PBE+D3(BJ) predicts that PtTiSe2Te2 in Pm has an energy of formation of -0.59 eV per atom.

Experimentally, AgSbS2 (phase not stated) has a formation enthalpy of -103 kJ/mol (298 K, EMF). DFT (PBEsol) gives AgSbS2 in R3m an energy of formation of -0.09 eV per atom.

SevenNet-l3i5 (machine-learned potential) predicts that Bi3In4Sb in P-43m has an energy of formation of -0.01 eV per atom.

DFT (PBEsol) predicts that Sr2SnTiO6 in P4/mmm has an energy of formation of -2.75 eV per atom.

MS2 predicts that MoTi in Pm-3m has an energy of formation of 0.00 eV per atom.

SevenNet-l3i5 (machine-learned potential) gives Na2HOI in Pnma an energy of formation of -1.34 eV per atom.

MACE-MPA-0+D3(BJ) (machine-learned potential) predicts that Cd2SeTe in R3m has an energy of formation of -0.45 eV per atom.

In the lab, K2SnCl6 (Fm-3m) shows a formation enthalpy of -1477 kJ/mol (298 K). DFT (PBE) predicts that tetragonal K2SnCl6 in P4/mnc has an energy of formation of -1.49 eV per atom.

DFT (PBE) predicts that Zr3Sr2BaO9 in P-3m1 (remark: doubtful: it includes the strain energy of another functional's geometry) has an energy of formation of -3.29 eV per atom.

MS2 gives Ti3MoW2Si3 in I4mm (remark: doubtful: it includes the strain energy of another functional's geometry) an energy of formation of -0.17 eV per atom.

PBE+D4 predicts that Ag3IBr2 in P-3m1 has an energy of formation of -0.44 eV per atom.

DFT (PBE) predicts that Mn6TmS8 in P1 has an energy of formation of -1.01 eV per atom.